According to PET-OMat-S (machine-learned potential), ordered Hf0.25Zr0.25Ti0.5Si2 [C222] has a bulk modulus of 129 GPa.
At the rigid-ion Morse (force field) level, Mn3Co2O5 [R-3m] shows a bulk modulus of 139 GPa.